ZnGeN2 (R-3m) (+1% biaxial strain in the (0001) plane) was studied in DFT (PBEsol), where its bulk modulus equals 201 GPa.
Within DFT (PBE), InGaN2 (P-4m2) is found to have a volume of 13.8 Å³ per atom.
rock-salt NaCl (Fm-3m) (pressurized to 2 GPa) was studied in DFT (PBEsol), where its hole mass (harmonic mean over directions) equals 1.165 m_e.
Within DFT (PBE), SrAlSiH (P3m1) (ε_biax = -2.25% in the (0001) plane) is found to have a volume of 18.6 Å³ per atom.
HfTiN2 (P-6m2) (on the lattice of HfZrN2) was studied in DFT (PBEsol), where its resistivity at 300 K equals 35.9 μΩ cm.
Within r2SCAN meta-GGA, cubic CsSrCl3 is found to have a volume of 36.4 Å³ per atom.
Within PET-OMAD-S (machine-learned potential), YZrB4 (Pmmm) is found to have a shear modulus (Hill average) of 179.2 GPa, a Young's modulus (Hill average) of 410.2 GPa, a highest zone-centre vibration of the computed cell of 746.3 cm⁻¹, an energy of mixing from YB2 and ZrB2 in the P6/mmm structure of 1.920 meV/atom, a Poisson's ratio (Hill average) of 0.144 and a longitudinal speed of sound in a polycrystal of 8.713 km/s.
CuAu-ordered GaAlN2 (P-4m2) was studied in DFT (PBE), where its volume equals 11.2 Å³ per atom.